Simulation summary

[DFT (r2SCAN)] Al8Ge [I4/mmm, #139], germanium interstitial (remark: sensitive to the k-mesh, with the framework broken): binding energy Eb of one inserted Ge atom = -2.29 eV